Simulation summary

* Si(100)-(2×1):H surface (one H per dimer atom) after substitution of I for H at 6.8 sites/nm², recoil ejection of SiI from the surface, center-of-mass impulse on SiI along the outward normal, with its Si atom 2.45 Å below the highest atom and 3 Si-Si bonds to the substrate, cell area 1.18 nm², T = 0 K: HSE06 on r2SCAN geometries (remark: the same calculation in r2SCAN missed its lab check on differences between elements' cohesive energies) rigid separation energy of neutral SiI from the surface (no atoms relaxed) 5.96 eV
* (2×1)-O phase on W(110), with half a monolayer of O in threefold hollow sites, recoil ejection of W from the surface, kick along the outward normal to W, 10 W-W and 2 W-O bonds to the surface, 1.14 Å below the highest atom, 1.13 nm² cell at 0 K: PBEsol on r2SCAN geometries (remark: the same calculation in r2SCAN missed its lab check on differences between elements' cohesive energies; the free atom's calculated spin isn't the real one's) unrelaxed binding energy of W (cost of removal as a neutral atom, all atoms fixed) 12.62 eV
* monolayer of MoS2, then modified (S replaced by 2 O: 2.9 per nm²), recoil ejection of MoO from the surface, kick along the outward normal to the group MoO as a whole, which has 1 Mo-S and 3 Mo-O bonds to the surface and whose Mo lies 1.53 Å below the highest atom, 1.40 nm² cell at 0 K: PBEsol on r2SCAN geometries (remark: not checked against measurements) rigid separation energy of neutral MoO from the surface (no atoms relaxed) 10.26 eV
* rearranged form of bare monoclinic HfO2(001), then modified (O replaced by 2 F: 2.8 per nm²), recoil ejection of HfF2 from the surface, kick along the outward normal to the group HfF2 as a whole with ligands that it shared with its neighbours, which has 4 Hf-O and 2 F-Hf bonds to the surface and whose Hf lies 1.21 Å below the highest atom, 1.06 nm² cell at 0 K: r2SCAN+rVV10 on r2SCAN geometries (remark: not checked against measurements; may be of another electronic state than r2SCAN's) rigid separation energy of neutral HfF2 from the surface (no atoms relaxed) 18.21 eV